Calculated properties

compound	symmetry	system	method	remark	result
monoclinic Ag5Au2	C2/m, #12	ε_biax = +2% in the (100) plane	EAM (force field)	-	volume 17.3 Å³ per atom
tetragonal C5NbTa4	I4/m, #87	-	PBEsol	-	formation energy -0.68 eV per atom
trigonal AsInSSe2	P3m1, #156	-	r2SCAN+rVV10	-	computed band gap 0.67 eV
Au4Cu3Zn	I4/mmm	-	PBEsol	-	volume 14.5 Å³ per atom
tetragonal Ir3Pd2	I4/mmm, #139	-	r²SCAN	-	computed band gap 0.00 eV
BSe	R-3m	at 2 GPa	TASK	-	hole mass (harmonic mean over directions) 0.482 m_e
trigonal Pt2S6V	P-3m1, #164	-	HSEsol	-	net magnetic moment 0.12 μB per atom
SnSiO4	P312	-1.5% biaxial strain in the (0001) plane	HSE06	doubtful: the cell's symmetry or starting geometry may have kept it from a lower structure	computed smallest direct gap 3.722 eV
ZrPtSi	P-62m	-	PBEsol	-	shear modulus (Hill average) 91.49 GPa; Young's modulus (Hill average) 237.7 GPa; elastic constant C11 310.8 GPa; elastic constant C12 143.7 GPa; elastic constant C13 142.6 GPa; elastic constant C33 297.0 GPa
Al5As3Se3	Pmm2	at 2 GPa	HSE06	-	longest distance from As to its first shell of neighbours 2.441 Å; change in volume -3.570 %
tetragonal HfMn2Ta	P4/mmm, #123	-	PBEsol	-	net magnetic moment 0.09 μB per atom
Sc3AsSeS	Imm2	-0.5% biaxial strain in the (001) plane	r²SCAN	-	lattice constant a 3.787 Å; lattice constant b 5.354 Å; lattice constant c 11.49 Å; density 4.575 g/cm³; mean distance to the nearest neighbour 2.640 Å; shortest distance from Sc to its first shell of neighbours 2.609 Å